Calculated properties

Compound & Symmetry & Functional & Remark & E$_{form}$ [eV atom⁻¹] \\
\hline
PdCo$_7$ & No. 187 & r2SCAN & doubtful: it includes the strain energy of another functional's geometry & 0.0 \\
Au$_8$Pd & No. 139 & LDA & doubtful: it includes the strain energy of another functional's geometry & 0.0 \\
Ga$_4$CoIrSc$_2$ & No. 38 & SCAN+rVV10 & doubtful: it includes the strain energy of another functional's geometry & -0.7 \\
K2Ag2TiSe4 & C222 & SevenNet-l3i5+D3(BJ) (machine-learned potential) & - & -0.9 \\
InB$_3$N$_4$ & No. 8 & PBEsol & - & -0.7 \\
SrAuCdGe2 & I-4m2 & RPA@r²SCAN & - & -0.4 \\
InGaCuO4 & R3m & r²SCAN-L & doubtful: it includes the strain energy of another functional's geometry & -1.5 \\
Ta4IrZn3 & Pmmm & HSE06 & - & -0.2 \\